Simulation summary

When TiZrHf2S4Se4 (C2/m, no. 12) is calculated with rVV10 (remark: doubtful: the cell and its end members may not have kept one structure), the formation energy referenced to the P2/m phases of HfZrS2Se2 and HfTiS2Se2 is 4.902 meV atom⁻¹.